Simulation summary

Calculations on Tl3CoCl5 (I4/mcm) with DFT-r2SCAN yield a calculated largest energy gap near the Fermi level of 1.883 eV and a calculated HOMO-LUMO gap of 1.883 eV.
Calculations on a neutral Si-on-Ti antisite defect in HfTi2SiO8 (P2/m) (supercell of 48 atoms) with DFT (LDA) yield a calculated largest energy gap near the Fermi level of 1.578 eV and a calculated HOMO-LUMO gap of 1.578 eV.
With DFT-HSE06, we obtain for substitutional Y on the Zr site in LiZrPdAl (F-43m) (1 of 8 replaced) a calculated largest energy gap near the Fermi level of 0.981 eV and a calculated HOMO-LUMO gap of 0.000 eV.
Measurements on undoped GaAs (F-43m) find a band gap of 1.42 eV (300 K, bulk). Calculations on substitutional In on the Ga site in WZ GaAs (1 of 18 replaced) with DFT-r2SCAN yield a calculated largest energy gap near the Fermi level of 0.863 eV and a calculated HOMO-LUMO gap of 0.863 eV.